Calculated properties

- potassium rhodium selenide (KRhSe2) (#166): rev-vdW-DF2 direction-averaged hole mass m_h (harmonic mean) 1.199 m_0
- F2MnO2Sr2 (#139), lattice parameters set to Sr2CuO2F2 values: r²SCAN lowest q = 0 optical phonon frequency ν_opt (minus sign if imaginary) 126.0 cm^-1
- PbClI (P3m1), on the lattice of CaClI: HSE06 calculated electronic band gap 3.36 eV
- K5CuO4 (C2/m): GW (G0W0 from HSE06) calculated E_g (direct) 3.051 eV
- monoclinic AlNbO4 (C2/m), +2% biaxial strain in the (001) plane: r²SCAN total energy per atom referenced to zero strain 11.16 meV per atom, direction-averaged in-plane stress σ_ip (positive for tension) 7.330 GPa
- cesium potassium gold fluoride (Cs2KAuF6) (#225), lattice parameters set to Cs2KCuF6 values: PBEsol+SOC (remark: doubtful: a missing or small moment may come from starting with too little spin, or none) density of states within about 0.2 eV of the Fermi energy 0.998 states/eV per atom
- Ca-Pd-Cu compound Ca2Pd2Cu (#71): PET-OMAD-S (machine-learned potential) (remark: without LO-TO splitting) top zone-centre optical mode 225 cm^-1
- Cd-Sn-Pb-Bi compound Cd2SnPbBi4 (#82): PBEsol density of states within about 0.4 eV of the Fermi energy 0.231 states/eV per atom, Γ-point frequency of the computational cell's topmost phonon branch 144.5 cm^-1, energy of mixing ΔE_mix (reference states: CdSnBi2 and CdPbBi2, both in space group I-42d) -0.334 meV per atom
- yttrium lutetium oxide (Y3LuO6) (#156), lattice parameters set to La3LuO6 values: LAK calculated E_g (direct) 4.285 eV
- Mg-Au-Al compound Mg2AuAl3 (#166): r²SCAN formation energy -0.21 eV atom⁻¹
- AlC2Mo2Ti MAX phase: HSE06 density of states within about 0.4 eV of the Fermi energy 0.347 states/eV per atom
- kesterite Ag2S4SiZn, +0.8% axial strain in the [110] direction: HSE06 (remark: without LO-TO splitting) top zone-centre optical mode 504 cm^-1